{"formula": "fragmentation of Ir(211)-bound BHOC(CF3)(CHC(CF3)(O)) into BH and hexafluoroacetylacetonate (hfac) adsorbates", "case": "hfac: hexafluoroacetylacetonate", "xc": "r2SCAN+rVV10//rev-vdW-DF2", "remark": "the same calculation in rev-vdW-DF2 missed its lab check", "activation barrier relative to the adsorbed reactant [eV]": 0.95}
{"formula": "SiBr2Cl_ads → SiBrCl_ads + Br_ads on silicon-terminated tetragonal MoSi2(112)", "xc": "r2SCAN+rVV10//rev-vdW-DF2", "remark": "the same calculation in rev-vdW-DF2 missed its lab check", "activation barrier relative to the adsorbed reactant [eV]": 0.18}
{"formula": "reaction MoH2Cp2* → MoH2(Cp)* + (Cp)* on Mo(110) precovered with 11.4 H per nm²", "case": "cell cross-section 1.75 nm^2", "xc": "rev-vdW-DF2", "remark": "this method missed its lab check on clean surfaces' barriers; an adsorbed state may be short-lived", "activation barrier relative to the adsorbed reactant [eV]": 0.02}
{"formula": "N–O bond cleavage in adsorbed NO on W(110), leaving N* and O*", "xc": "optB88-vdW//rev-vdW-DF2", "remark": "the same calculation in rev-vdW-DF2 missed its lab check; the saddle has no imaginary mode on a rigid slab; the saddle is mainly another motion than the bond's breaking", "activation barrier relative to the adsorbed reactant [eV]": 0.02}
{"formula": "reaction Ru(PhEt)* → Ru(cyclo[C(CH2CH2)CHCHCHCHCH])* + H* on Ru(10-15)", "case": "PhEt: ethylbenzene", "xc": "RPBE//rev-vdW-DF2", "activation barrier relative to the adsorbed reactant [eV]": 0.41}
{"formula": "reaction Rh(acac)(cod)* → Rh(CH3C(O)CHC(CH2)O)(cod)* + H* on Rh(111)", "case": "acac: acetylacetonate, cod: 1,5-cyclooctadiene", "xc": "RPBE//rev-vdW-DF2", "remark": "the reactant is unbound in this method, so this means little", "activation barrier relative to the adsorbed reactant [eV]": 0.55}
{"formula": "fragmentation of surface-bound MoO(H2O)(NH) into surface-bound MoO(NH) and H2O on the (001) face of beta-Mo2N terminated by molybdenum and nitrogen", "xc": "rev-vdW-DF2", "remark": "this method missed its lab check", "activation barrier relative to the adsorbed reactant [eV]": 0.63}
{"formula": "conversion of surface-bound SiCl2OC(CH3)(CHC(CH3)(O)) to surface-bound SiClOC(CH3)(CHC(CH3)(O)) plus one Cl adatom on the silicon-terminated (011) face of IrSi (b the shortest axis, c the longest)", "xc": "r2SCAN+rVV10//rev-vdW-DF2", "remark": "the same calculation in rev-vdW-DF2 missed its lab check", "activation barrier relative to the adsorbed reactant [eV]": 0.17}
{"formula": "the reaction CC(O)CC(CF3)O* → CC(O)CC(CF2)O* + F* on Al-terminated θ-CuAl2(001)", "xc": "r2SCAN+rVV10//rev-vdW-DF2", "remark": "the same calculation in rev-vdW-DF2 missed its lab check; the surface itself rearranges", "activation barrier relative to the adsorbed reactant [eV]": 0.22}
{"formula": "the reaction Al(N(CH3)2)3Br* → Al(N(CH3)2)3* + Br* on Al/Sc-terminated Al3Sc(111)", "xc": "r2SCAN+rVV10//rev-vdW-DF2", "remark": "the same calculation in rev-vdW-DF2 missed its lab check", "activation barrier relative to the adsorbed reactant [eV]": 0.59}
{"formula": "splitting of adsorbed CHNH into adsorbed CNH and one hydrogen adatom on the silicon-terminated (210) face of TiSi (axis lengths b < c < a)", "xc": "rev-vdW-DF2", "remark": "this method missed its lab check", "activation barrier relative to the adsorbed reactant [eV]": 0.86}
{"formula": "elementary step Ni(CH2CHCH2)2* + * → Ni(CH2CHCH2)(CH2CHCH)* + H* on NiSi2(111) with Si termination", "xc": "optB88-vdW//rev-vdW-DF2", "remark": "the same calculation in rev-vdW-DF2 missed its lab check", "activation barrier relative to the adsorbed reactant [eV]": 1.38, "saddle-point energy with respect to the gaseous reactant [eV]": -1.61}